Calculated properties

formula & symmetry & case & observed & method & remark & result \\
\hline
Na2MnO3 & C2/m & transition: Néel & - & HSE06 fit to orders, Monte Carlo & - & Néel temperature by the fit to orders in HSE06 32 K \\
NaInW2O8 & P2/c & gap: HSE06, wavelength: 589, thickness: 500 & - & r2SCAN with independent particles and HSE06's gap, at long wavelengths & - & long-wave refractive index by independent particles 2.05; long-wave birefringence by independent particles 0.060 \\
Sc4C3 & I-43d & temperature: 300, bands: hse06, carriers: electrons, doping: 19 & - & strained cells' levels (r2SCAN, without spin-orbit coupling) & - & electrons' deformation potential 3.7 eV \\
Ho3CoO6 & R-3 & - & - & HSE06 & 4f levels left out & calculated band gap 4.5 eV \\
ZrSnO4 & #13 & - & - & r2SCANh & - & electronic permittivity 4.17; lowest optical vibration at Γ 138 cm⁻¹; highest vibration at Γ, with the longitudinal shift 768 cm⁻¹ \\
BaPd5P3 & #63 & - & - & r2SCAN & - & plasma energy in r2SCAN 2.55 eV; resistivity at 300 K of a square wire 8 nm wide in r2SCAN 67.5 μΩ cm; phonon-limited resistivity at 77 K by Ziman's formula in r2SCAN 16.07 μΩ cm; Drude lifetime of the electrons at 300 K in r2SCAN 8.6 fs; rise of the phonon-limited resistivity with temperature at 300 K 0.358 % per K; ratio of the highest to the lowest resistivity by direction in r2SCAN 3.43 \\
AgZnPS4 & #33 & - & - & r2SCAN & - & formation energy -0.5 eV per atom \\
Sc6GeSe5 & #12 & - & - & r2SCAN & - & formation energy -1.7 eV per atom \\
Ni2TaAl & Fm-3m & - & - & PBEsol & - & volume 13 Å³ per atom \\
Pd6Ag3Te & #11 & - & - & r2SCAN & - & magnetic moment 0.0 μB per atom \\
Cu4MnTe4 & #12 & - & - & r2SCAN & - & calculated band gap 0.0 eV \\
PbGe2O6 & P42/mnm & temperature: 300 & - & r2SCAN & - & lattice thermal conductivity along c at 300 K by the Boltzmann equation in r2SCAN 11.86 W/(m K) \\
In2AlP3 & #119 & - & - & r2SCAN+rVV10 & - & lattice thermal conductivity along a at 300 K by the Boltzmann equation in r2SCAN 38.56 W/(m K); lattice thermal conductivity along b at 300 K by the Boltzmann equation in r2SCAN 38.56 W/(m K); lattice thermal conductivity along c at 300 K by the Boltzmann equation in r2SCAN 26.10 W/(m K); free path beyond which half of the heat is carried at 300 K by the Boltzmann equation in r2SCAN 543.3 nm; mean lattice thermal conductivity with one isotope of each element at 300 K by the Boltzmann equation in r2SCAN 34.50 W/(m K); share of the heat-carrying phonons' scattering that is by four-phonon collisions in r2SCAN with dispersion forces at 300 K 11.8 % \\
Na4As3 & #63 & - & - & r2SCAN+rVV10 & - & density 3.17 g/cm³; energy above competing phases 5 meV/atom; cohesive energy 2.47 eV/atom; states at Fermi level 0.15 per eV per atom \\
SrFeSbO6 & P312 & (11-22) surface & - & r2SCAN & - & surface energy 1.0 J/m² \\
Sc2Zr5O13 & #146 & - & - & r2SCAN & - & largest longitudinal piezoelectric stress coefficient 1.95 C/m²; largest longitudinal piezoelectric strain coefficient 9.8 pC/N; largest longitudinal piezoelectric voltage coefficient 26.0 mV m/N; largest piezoelectric shear coefficient 10.3 pC/N; hydrostatic piezoelectric coefficient 4.4 pC/N; largest coupling of a longitudinal thickness vibration 3.6 % \\
TiV2C3 & #12 & - & - & r2SCAN & - & calculated band gap 0.0 eV \\
β-nickel pyrophosphate & - & - & - & r2SCAN+U & - & largest atomic moment 1.74 μB; magnetisation 0.00 T; lead of parallel spins over the best other order -4 meV per magnetic atom \\
Ba4Hf3O10 & I4/mmm & wavelength: 355, thickness: 2000, diameter: 50, bias: 3, gap: HSE06, bands: hse06 & - & AMSET (on HSE06's bands) & - & mobility of electrons in the photodiode 38.5 cm²/(V s); mobility of holes in the photodiode 5.7 cm²/(V s) \\
CeMgSbN & #129 & - & - & r2SCAN+rVV10 & - & volume 21 Å³ per atom \\
RhPtZn3Sn2 & P63/mmc & - & - & r2SCAN & - & width of the hyperbolic range of photon energy 0.00 eV; chroma C* 3; lightness L* 75; redness a* 3; yellowness b* -1; least plasma energy over polarisations 4.41 eV \\
FePt2 & #141 & - & - & r2SCAN & - & ratio of the second-greatest to the greatest of the three principal plasma energies 1; share of sunlight that a flat surface absorbs 33 %; transmittance of daylight through a film 10 nm thick 14 %; plasmonic quality −ε1/ε2 at 800 nm 0.16; reflectance at 800 nm 67 %; contrast of the reflectance between polarisations at 800 nm 2 points \\
beta′-arsenic telluride & - & - & As2Te3 (monoclinic, C2/m): density = 6.25 g/cm³ & r2SCAN+D4 & - & density 6.11 g/cm³; energy above competing phases 17 meV/atom \\
CaPd2Al & P63/mmc & - & - & phonons alone in r2SCAN, at 300 K & - & mean free path of electrons at 300 K in r2SCAN, with any correction for spin-orbit coupling 12.8 nm; phonon-limited resistivity at 300 K 8.92 μΩ cm \\
Cs2S2O6 (cesium dithionate) & #186 & - & - & r2SCAN, static, by perturbation theory & - & largest static d for like polarisations 0.23 pm/V; powder-averaged static d 0.196 pm/V \\
Ti2SnO6 & #162 & (10-11) slab & - & r2SCAN+rVV10 & - & ionization energy 7.7 eV \\
HP-LaPtSn & - & - & - & r2SCAN & - & magnetic moment 0.0 μB per atom \\
Y3GeO7 & #20 & (011) slab & - & r2SCAN & - & surface energy 0.9 J/m² \\
CsPt2Se3 & #166 & - & - & r2SCAN & - & shear modulus 15 GPa; Young's modulus 37 GPa \\
Na4SnGe2S6 & C2 & - & Na4SnGe2S6 (monoclinic): band gap = 2.06 eV, density = 3.054 g/cm³ (calculated from X-ray cell) & HSE06 & - & calculated least direct gap 2.87 eV; calculated band gap with spin-orbit coupling 2.68 eV; density 2.96 g/cm³; energy above competing phases 4 meV/atom \\
Y3Zn4Si4 & #71 & (310) slab & - & r2SCAN & - & work function 3.1 eV \\
RbAu3In4 & #123 & (102) slab & - & r2SCAN & - & work function 3.5 eV \\